DFT results

Compound; Symmetry; Functional; Remark; Result
Hf₄Pt₂In₅; #10; r2SCAN meta-GGA; -; atomic volume 21.1 Å³ per atom
InAl₃N₄; #121; r2SCAN meta-GGA; -; "modulus of rigidity (G) 108 GPa; E 272 GPa"
MoFeSi₂; #4; r2SCAN meta-GGA; -; "maximum local magnetic moment 1.96 Bohr magnetons; Js 0.00 T; spin polarization ratio at the Fermi energy (absolute value) 0.00 %; FM stabilisation energy against the most favourable competing order -19 meV per magnetic atom"
NaBeN; P63/mmc; r2SCAN meta-GGA; -; bulk modulus B0 107 GPa
B₄AsP₃; #121; r2SCAN meta-GGA; -; ΔEf -0.38 eV per atom
LaCu₂AlSe₄; #152; r2SCAN, with faces that a learned potential relaxed and DFT didn't; -; 5 nm particle formation energy from slabs optimized with a machine learning potential rather than DFT -0.989 eV per atom
BaTb2O4; Pnma; r2SCAN meta-GGA; 4f moments left out; magnetic moment 0.00 μ_B/atom
Ag₂HfCl₆ (0001) surface; #162; r2SCAN+rVV10; -; "semilocal IP 7.18 eV; electron affinity Eea calculated with a semilocal XC functional 4.18 eV"
TeS; P3121; HSE06 with spin-orbit coupling; -; calculated VBM–CBM gap 1.18 eV
K₃NaSn₂Se; #227; HSE06 hybrid DFT; -; calculated VBM–CBM gap 2.07 eV
CrTiN₂ (001) surface; #141; r2SCAN meta-GGA; -; electron work function 3.08 eV
Mg₃GeS₄; #221; r2SCAN+rVV10; -; "modulus of rigidity (G) 55 GPa; E 133 GPa"
CdTe₃; #164; r2SCAN+rVV10; -; magnetic moment 0.00 μ_B/atom
chromium aluminum carbide MAX phase; -; r2SCAN meta-GGA; -; "maximum local magnetic moment 1.32 Bohr magnetons; Js 0.00 T; spin polarization ratio at the Fermi energy (absolute value) 0.00 %; FM stabilisation energy against the most favourable competing order -75 meV per magnetic atom"
LaBe₃CoAlO₇; #159; r2SCAN+U; -; "modulus of rigidity (G) 77 GPa; E 198 GPa"
Lu₃Ti₂Pt₃; #193; r2SCAN meta-GGA; -; calculated VBM–CBM gap 0.00 eV